Calculated properties

Ru₂AgP₃ (#6) / r²SCAN+rVV10 / crystallographic density D_x 7.54 g/cm³ / signed distance to the hull of all other phases (positive above) 69 meV/atom / cohesive energy of the solid 5.03 eV per atom / DOS(E_F) 0.19 per eV per atom
zincblende GaBi / r²SCAN+rVV10 / crystallographic density D_x 7.34 g/cm³ / signed distance to the hull of all other phases (positive above) 5 meV/atom / cohesive energy of the solid 2.78 eV per atom / DOS(E_F) 0.05 per eV per atom
Ag₂TaSbO₆ (#148) / r²SCAN+rVV10 / volume 11.8 Å³/atom
SiNBr (100) surface (#14) / r²SCAN+rVV10 / IP 6.94 eV
pentlandite-type Co₉Se₈ / DFT (r2SCAN) (remark: the magnetic order is undecided) / max. atomic moment 1.28 μB / magnetization 0.02 T / absolute value of the spin polarization at E_F 19 %
Cr₂GeTe₃ (#194) / r²SCAN+rVV10 / theoretical band gap 0.00 eV
FeTiSnO₆ (#2) / r²SCAN+U+rVV10 (remark: the magnetic order is undecided) / net spin moment 0.06 μB/atom
GeSb₂S₄ (#166) / r²SCAN+rVV10 / crystallographic density D_x 4.59 g/cm³ / signed distance to the hull of all other phases (positive above) 95 meV/atom / cohesive energy of the solid 3.36 eV per atom
rocksalt ScAs / DFT (r2SCAN) / bulk elastic modulus 92 GPa
Y₂IrSe₅ (#8) / a learned potential, on a structure that the potential relaxed and DFT didn't / V_MLIP (MLIP-relaxed geometry, not DFT-relaxed) 24.85 Å³/atom / MLIP formation energy (MLIP-relaxed structure, no DFT relaxation) -1.345 eV per atom / ML-potential decomposition energy (negative if stable, structure relaxed by the potential and not by DFT) 180 meV/atom
Hf9Zn7 (Pm-3m) / DFT (r2SCAN) / bulk elastic modulus 117 GPa
ScZrPS6 (C2/c) / r²SCAN+rVV10 / crystallographic density D_x 2.74 g/cm³ / signed distance to the hull of all other phases (positive above) 64 meV/atom / cohesive energy of the solid 4.85 eV per atom
BiTaCl₈ (#15) / rev-vdW-DF2 / net spin moment 0.00 μB/atom
Y₂NbS₅ (#58) / r²SCAN+rVV10 / formation energy from the elements -1.88 eV per atom
ZnSnO (P1) / r²SCAN+rVV10 / volume 20.0 Å³/atom
MgAlNbWN4 (Pmma) / DFT (r2SCAN) / shear modulus G 230 GPa / Young's modulus of elasticity 548 GPa